First-principles data

HSE06 (partly with r2SCAN force constants) + T-matrix and Boltzmann transport run on zincblende silicon carbide, Ta atom occupying a C lattice site, q = +3, off-site relaxation to a geometry resembling Ta_i + neighboring vacancy, w/o free-carrier scattering (remark: the same calculation in r2SCAN missed its lab check on dopants that give free carriers; the defect's scattering is probably a little low; may not be converged in the phonon mesh; rough, as it's largely extrapolated to long waves) finished: kL (300 K, defect conc. 1e21 cm⁻³) = 33.6 W/(m·K)